Computed values

DFT-PBEsol predicts that dirubidium telluride (space group Fm-3m) (lattice parameters set to Rb2Se values) has a wavenumber of the lowest-lying optical phonon at the Brillouin zone centre (negative if imaginary) of 91.60 cm-1.
PET-OMAD-S (machine-learned potential) predicts that B1 lanthanum monophosphide (+3% isotropic strain within the (001) plane) has a wavenumber of the lowest-lying optical phonon at the Brillouin zone centre (negative if imaginary) of 98.31 cm-1.
MACE-MPA-0 (machine-learned potential) gives ScGaAlN3 (space group Imm2) a wavenumber of the lowest-lying optical phonon at the Brillouin zone centre (negative if imaginary) of 38.05 cm-1.
DFT-r2SCAN gives Cu2S (space group P43212) (+1% uniaxial strain along [110]) a wavenumber of the lowest-lying optical phonon at the Brillouin zone centre (negative if imaginary) of 51.92 cm-1.
MACE-MPA-0 (machine-learned potential) predicts that Mg6S2Se3Te (space group P3m1) has a wavenumber of the lowest-lying optical phonon at the Brillouin zone centre (negative if imaginary) of 29.47 cm-1.
PET-OMat-S (machine-learned potential) gives CsCl-type CaTl (space group Pm-3m) (+3.38% shear strain between [001] and [110]) a wavenumber of the lowest-lying optical phonon at the Brillouin zone centre (negative if imaginary) of 109.5 cm-1.
PET-OMAD-S+D3(BJ) (machine-learned potential) predicts that Li2NbBiO6 (space group R3) has a wavenumber of the lowest-lying optical phonon at the Brillouin zone centre (negative if imaginary) of 132.3 cm-1.
In the lab, unstrained TiO2 (anatase, I41/amd) shows a refractive index of 2.52 (powder, pigment). In the lab, unstrained TiO2 (rutile, P42/mnm) shows an electronic permittivity of 7 (single crystal, direction not clearly stated). DFT (LDA) predicts that titanium(IV) oxide (space group P4_2/nmc) (lattice parameters set to HfO2 values) has a wavenumber of the lowest-lying optical phonon at the Brillouin zone centre (negative if imaginary) of -125.4 cm-1, a mean electronic dielectric constant ε∞ of 8.748 and a static refractive index n(0) averaged over directions of 2.958.
MACE-MPA-0 (machine-learned potential) predicts that ordered Ba0.5Sr0.5ZrO3 (space group Pmm2) has a wavenumber of the lowest-lying optical phonon at the Brillouin zone centre (negative if imaginary) of 54.51 cm-1.
DFT-PBEsol gives ordered AlP0.25As0.5Sb0.25 (space group Pmm2) (+3% biaxial strain in (001), no Poisson relaxation) a wavenumber of the lowest-lying optical phonon at the Brillouin zone centre (negative if imaginary) of 72.00 cm-1.
DFT-PBEsol predicts that K2AuAs (space group Cmcm) has a wavenumber of the lowest-lying optical phonon at the Brillouin zone centre (negative if imaginary) of 43.64 cm-1.
optB88-vdW gives ordered Ge0.5Sn0.5O (space group P4mm) a wavenumber of the lowest-lying optical phonon at the Brillouin zone centre (negative if imaginary) of -58.25 cm-1.
GFN1-xTB (tight binding) predicts that TaSi4C5 (space group Cm) has a wavenumber of the lowest-lying optical phonon at the Brillouin zone centre (negative if imaginary) of 54.92 cm-1.
PBE+D3(BJ) gives cubic cadmium(II) telluride (+2.4% biaxial strain in (001), no Poisson relaxation) a wavenumber of the lowest-lying optical phonon at the Brillouin zone centre (negative if imaginary) of 133.7 cm-1.
DFT-PBEsol gives a two-dimensional crystal of cadmium monoxide a wavenumber of the lowest-lying optical phonon at the Brillouin zone centre (negative if imaginary) of 73.05 cm-1.
SevenNet-0 (machine-learned potential) gives Cu3Mn3PSb2 (space group P3m1) a wavenumber of the lowest-lying optical phonon at the Brillouin zone centre (negative if imaginary) of -41.97 cm-1.
DFT-PBE gives ordered AlAs0.25Sb0.75 (space group P3m1) a wavenumber of the lowest-lying optical phonon at the Brillouin zone centre (negative if imaginary) of 41.82 cm-1.
DFT-PBE gives ordered HgSe0.4Te0.6 (space group R3m) (+1% isotropic strain within the (001) plane) a wavenumber of the lowest-lying optical phonon at the Brillouin zone centre (negative if imaginary) of 15.63 cm-1.
DFT-PBEsol predicts that ordered AlP0.5Sb0.5 (space group R3m) (+0.8% isotropic strain within the (0001) plane) has a wavenumber of the lowest-lying optical phonon at the Brillouin zone centre (negative if imaginary) of 70.02 cm-1.
DFT-PBEsol gives TaWC (space group P3m1) a wavenumber of the lowest-lying optical phonon at the Brillouin zone centre (negative if imaginary) of 145.7 cm-1.
SevenNet-l3i5 (machine-learned potential) predicts that NaScTi2O6 (space group I-42m) has a wavenumber of the lowest-lying optical phonon at the Brillouin zone centre (negative if imaginary) of -220.8 cm-1.
optB88-vdW predicts that CsCl-type ruthenium monosilicide (+2% isotropic strain within the (001) plane) has a wavenumber of the lowest-lying optical phonon at the Brillouin zone centre (negative if imaginary) of 164.7 cm-1.
PET-OMAD-S (machine-learned potential) predicts that Sn2CS (space group P6_3/mmc) has a wavenumber of the lowest-lying optical phonon at the Brillouin zone centre (negative if imaginary) of 21.03 cm-1.
DFT-PBEsol gives sinoite (disilicon dinitride oxide) a wavenumber of the lowest-lying optical phonon at the Brillouin zone centre (negative if imaginary) of 175.4 cm-1 and a mean electronic dielectric constant ε∞ of 3.392.
DFT-PBEsol gives dicesium trisulfide (space group Cmc2_1) (+2% biaxial strain in (010), no Poisson relaxation) a wavenumber of the lowest-lying optical phonon at the Brillouin zone centre (negative if imaginary) of 29.53 cm-1.
MACE-MPA-0 (machine-learned potential) predicts that CuPt-ordered GaP0.5As0.5 (space group R3m) (-1% isotropic strain within the (0001) plane) has a wavenumber of the lowest-lying optical phonon at the Brillouin zone centre (negative if imaginary) of 74.44 cm-1.
PET-OMat-S (machine-learned potential) gives Cu2BiBr (space group P-6m2) a wavenumber of the lowest-lying optical phonon at the Brillouin zone centre (negative if imaginary) of -25.67 cm-1.
DFT-PBE predicts that Si3C5 (space group P-43m) has a wavenumber of the lowest-lying optical phonon at the Brillouin zone centre (negative if imaginary) of 378.2 cm-1.
DFT-PBEsol gives IrCuAl2 (space group P3m1) a wavenumber of the lowest-lying optical phonon at the Brillouin zone centre (negative if imaginary) of 75.50 cm-1.
PET-MAD-S 1.6+D3(BJ) (machine-learned potential) predicts that wurtzite mercury(II) telluride (space group P6_3mc) (+1.5% biaxial strain in (11-20), no Poisson relaxation) has a wavenumber of the lowest-lying optical phonon at the Brillouin zone centre (negative if imaginary) of 19.21 cm-1.
DFT-PBEsol gives NaNi2 (space group Fd-3m) a wavenumber of the lowest-lying optical phonon at the Brillouin zone centre (negative if imaginary) of 150.9 cm-1.
DFT (LDA) gives α-MoSi2 (space group I4/mmm) a wavenumber of the lowest-lying optical phonon at the Brillouin zone centre (negative if imaginary) of 279.7 cm-1.